Simulation summary

At the HSE06 hybrid DFT level, the vanadium nickel germanide VNiGe in #62 shows a density of states within about 0.4 eV of the Fermi energy of 0.509 states/eV per atom. At the DFT-LDA level, the copper germanide Cu7Ge in #225 (remark: doubtful) shows a density of states within about 0.4 eV of the Fermi energy of 0.308 states/eV per atom. At the HSE06 hybrid DFT level, the Sr_{Ag}^{×} defect (site 3 of 3) in strontium silver arsenide SrAg6As2 in #123 (36 atoms per supercell) shows a density of states within about 0.4 eV of the Fermi energy of 0.272 states/eV per atom. At the EV93 level, a neutral C vacancy (next to 3 Al and 3 Nb) in Al4Nb3C6 in R-3m (52-atom cell) shows a density of states within about 0.4 eV of the Fermi energy of 0.266 states/eV per atom. At the HSE06 hybrid DFT level, a neutral N interstitial in Sr4Ca3Au2 in C2/m (27-atom cell) shows a density of states within about 0.4 eV of the Fermi energy of 0.667 states/eV per atom. At the GAM level, the Be_{Pd} defect (site 1 of 3) in palladium selenide PdSe in #84 (substituted fraction x = 1/16) shows a density of states within about 0.4 eV of the Fermi energy of 0.382 states/eV per atom. At the MS-B86bl level, the Mn_{Ta} defect in cubic Laves phase TaCr2 (substituted fraction x = 1/8) shows a density of states within about 0.4 eV of the Fermi energy of 0.825 states/eV per atom, a spin polarization ratio near the Fermi energy of 5.30 %, a M_tot per cell of 4.465 μ_B and a maximum atom-resolved spin moment of 3.446 μ_B. According to DFT (PBEsol), the Va_{N}^{×} defect (next to 2 Cr and 4 Ti) in Ti4CrCN4 in #12 (30 atoms per supercell) (remark: not the ground state) has a density of states within about 0.4 eV of the Fermi energy of 0.433 states/eV per atom, a spin polarization ratio near the Fermi energy of 3.68 %, a M_tot per cell of 4.481 μ_B and a maximum atom-resolved spin moment of 1.846 μ_B. At the AM05 level, the Va_{Si}^{×} defect in Nb4AuSiC2 in #187 (32 atoms per supercell) shows a density of states within about 0.4 eV of the Fermi energy of 0.493 states/eV per atom. At the HLE17 level, the Cd_{Zn} defect in Au3Zn intermetallic in #187 (substituted fraction x = 1/9) (remark: doubtful) shows a density of states within about 0.4 eV of the Fermi energy of 0.307 states/eV per atom. According to BEEF-vdW, CrMn5 intermetallic in #38 has a density of states within about 0.4 eV of the Fermi energy of 1.584 states/eV per atom. According to vdW-DF3-opt1, TiCu2 intermetallic in #191 has a density of states within about 0.4 eV of the Fermi energy of 0.695 states/eV per atom. According to HISS, Mg4MnNi7 in C2221 (middle pair) has a density of states within about 0.4 eV of the Fermi energy of 0.299 states/eV per atom and a maximum atom-resolved spin moment of 4.017 μ_B. At the BLYP level, Hf5GaSb3 in P63/mcm shows a density of states within about 0.4 eV of the Fermi energy of 0.415 states/eV per atom. According to r2SCAN meta-GGA, Cd substituting for Sn in In6Sn in R-3 (1 in 5) has a density of states within about 0.4 eV of the Fermi energy of 0.493 states/eV per atom. According to SOGGA, WPd12 intermetallic in #204 has a density of states within about 0.4 eV of the Fermi energy of 1.182 states/eV per atom. At the r²SCAN+SOC level, a neutral Sr vacancy in SrCaGaSi in Amm2 (28-atom cell) shows a density of states within about 0.4 eV of the Fermi energy of 0.415 states/eV per atom. At the DFT-LDA level, Ni3CuAl6 intermetallic in #156 shows a density of states within about 0.4 eV of the Fermi energy of 0.224 states/eV per atom. According to HSE06 hybrid DFT, the Va_{Zn}^{×} defect in Nb2Rh3Zn intermetallic in #123 (24 atoms per supercell) has a density of states within about 0.4 eV of the Fermi energy of 0.670 states/eV per atom. According to r2SCAN meta-GGA, the scandium palladium silicide Sc6PdSi2 in #157 (remark: doubtful: the cell's symmetry or starting geometry may have kept it from a lower structure) has a density of states within about 0.4 eV of the Fermi energy of 1.204 states/eV per atom. According to HSE06 hybrid DFT, the Va_{Y}^{×} defect in yttrium cobalt silicide YCo2Si2 in #139 (25 atoms per supercell) has a density of states within about 0.4 eV of the Fermi energy of 0.284 states/eV per atom. According to AM05+SOC, Mn substituting for Mg (site 2 of 5) in Mg15Bi in P-6m2 (1 in 30) has a density of states within about 0.4 eV of the Fermi energy of 0.469 states/eV per atom, a M_tot per cell of 3.435 μ_B, a maximum atom-resolved spin moment of 3.667 μ_B and a magnitude of the largest atomic orbital magnetic moment of 0.013 μ_B. At the DFT (PBEsol) level, Pt2Pd9Cu intermetallic in #123 shows a density of states within about 0.4 eV of the Fermi energy of 1.506 states/eV per atom. According to r2SCAN meta-GGA, the Zn_{Si} defect in copper silicide Cu5Si in #8 (substituted fraction x = 1/6) has a density of states within about 0.4 eV of the Fermi energy of 0.276 states/eV per atom.